Crystal & Symmetry & Functional & Formation energy [eV/atom] \\
\hline
Mn4FePtNi4 & No. 99 & DFT (PBEsol) & 0.0 \\